Calculated properties

CsNb16C8P4Se8 [P-6m2], (0001) facet, slab: large; DFT (r2SCAN); DFT-r2SCAN adsorption energy of atomic oxygen: 2.34 eV
YScSn [I4/mmm], elements: metals; DFT-PBEsol; lowest energy change on exchanging the positions of two dissimilar atoms: 0.64 eV
Mg4Zn3O7 [C2/m], (10-1) surface; DFT (r2SCAN); surface energy: 1.18 J m-2
Ac3BiSc2S6 [Cmc21]; r²SCAN+rVV10; compression modulus: 65 GPa
RbSc3Ta2W2O16 [C2/m]; hybrid DFT (HSE06); E_f: -2.86 eV per atom
BaAcS2 [R-3m]; DFT (r2SCAN); E_f: -2.37 eV per atom
AgAlSi2As4 [I-4]; HSE06+D3; calculated Eg (direct): 1.64 eV; calculated Eg^SOC: 1.53 eV; density: 4.76 g cm⁻³; formation energy ΔEcp relative to the most competing phases: 52 meV per atom
BaAg7FeV7F48 [C2/m]; r²SCANh; atomic volume: 13.9 Å³/atom
LaZr2N3 [Immm]; DFT (r2SCAN); E_f: -1.69 eV per atom
Bi2O2(SO4) [C2/c], (110) facet; DFT (r2SCAN); surface energy: 0.45 J m-2
aluminium selenide (Al2Se3) [Cc], (010) facet; DFT (r2SCAN); semilocal ionisation potential IP = E_vac − EV: 5.93 eV; semilocal electron affinity χ = E_vac − EC: 3.32 eV
KZnBe3AsTe3 [P3m1], (11-20) facet; DFT (r2SCAN); VBM depth below vacuum: 4.73 eV